DFT results

## IrO2 in P42/mnm, rutile-type structure, in tension along [110], other stresses relaxed
r2SCAN results
remark: not checked against measurements; approximate; only a few wavevectors were tested
Cauchy stress at the first lattice instability (soft-phonon type): 38.0 GPa
critical engineering tensile strain εc for the first lattice instability: 14.1 %

## oxidative attack of H2O2 on the Ge–Si bond of the Ge(SiH3)2(OH)–SiH3 cluster model of SiGe in water, reactants plus 3 explicit H2O, etchant conc. 1 M, multistep oxidative route
ωB97M-V/SMD//B3LYP-D4 results
remark: this method missed its lab check
electronic energy of the fourth transition state relative to the separated reactants (Ge-O forms and O-O breaks): 19.1 kJ/mol

## a-Si2N2O terminated by NH2 (1.7 nm⁻²), OH (3.4 nm⁻²) and NH (3.4 nm⁻²), Hf atom (bonded to 4 Cl, and to 2 N of the surface) of intact adsorbed HfCl4, coverage = 0.85/nm2
PBEsol ΔSCF on r2SCAN+rVV10 geometries results
remark: not checked against measurements; one small patch, and a learned potential made the glass; the surface is metastable, as it has a lower form; less sure for a transition metal in a compound
Hf 4f7/2 CLS relative to Hf coordinated to 4 Cl in an isolated HfCl4 molecule: -2.09 eV

## adsorbed CHCHCHCHC → adsorbed CHCCHCHC + adsorbed H on η2-CuAl(001) with Al/Cu termination, lattice axes labelled so that b < c < a
rev-vdW-DF2 results
remark: this method missed its lab check
transition-state energy relative to the adsorbed reactant: 1.36 eV

## La2O3 (0001) (hexagonal, hydroxylated, 10.0 OH/nm²), reaction O-H* + Zr(NMe2)4 → O-Zr(NMe2)3* + HNMe2 (first ligand exchange), 1.20 nm² slab cell
r2SCAN+rVV10 results
remark: not checked against measurements; includes a rearrangement after desorption
E_des of the gaseous product: -0.13 eV

## amorphous indium zinc oxide with an atomic In:Zn ratio of 1:1, O atom (bonded to 4 Zn; 3.35 Å from the defect) at interstitial H (charge -1; as a hydroxyl; nearest metals Zn at 2.5 Å, Zn at 2.6 Å, Zn at 2.7 Å, In at 2.9 Å and Zn at 3.2 Å)
r2SCAN results
remark: such values missed their lab check; a learned potential made the glass; it may ionize in a larger cell; metals trap two of the electrons, and in HSE06 such forms are almost never as stable as charge +1
C_Q (e²qQ/h) of ¹⁷O: 2.93 MHz
quadrupolar asymmetry: 0.49

## chlorinated alpha-Al2O3(0001), terminal Cl at 5.1 per nm² and bridging OH at 5.1 per nm², reaction O-H* + BCl3 → O-BCl2* + HCl (first ligand exchange), periodic cell with a 1.37 nm² cross section
RPBE//r2SCAN+rVV10 results
remark: not checked against measurements
reactant adsorption energy (negative if bound): 0.11 eV
ΔE_rxn (separated reactants → separated products, best site found): 1.94 eV

## hexagonal NbB2 in P6/mmm, vacancy-assisted potassium migration, substituting for Nb, as a complex with a vacant Nb site
r2SCAN results
net Bader charge of the K atom in the transition state: 0.50 e
transition-state potassium magnetic moment: 0 Bohr magnetons
defect relaxation volume in the saddle-point configuration: 10.2 Å^3
minimum K-B distance at the transition state: 2.49 Å
minimum K-Nb distance at the transition state: 3.07 Å